Computed values

RuAl2 [I4/mmm] | r²SCAN | ρ_calc: 6.26 g/cc | cohesive energy per atom: 5.24 eV per atom | Fermi-level density of states: 0.035 per eV per atom [experiment: RuAl2 (Fddd): density = 6.206 g/cm³ (X-ray)]
Pd2AgSe [Cmcm] | r²SCAN | ρ_calc: 9.88 g/cc | cohesive energy per atom: 3.49 eV per atom | Fermi-level density of states: 0.426 per eV per atom